DFT results

m-Hf₀.₅Zr₀.₅O₂ (1̄11) slab in vacuum (P21/c, 6 cation layers), alternate hafnium and zirconium planes, bare faces, 1 barium in place of hafnium and 1 oxygen vacancy per 44 Å² cell, dopants in the first cation layer from the surface by LDA on r²SCAN+rVV10 geometries (remark: not checked against measurements) => solution energy (taking up rock-salt BaO and giving off monoclinic HfO2) -1.224 eV per Ba, change on doping in the vacuum-level step (face near the dopants minus far face) -1.79 eV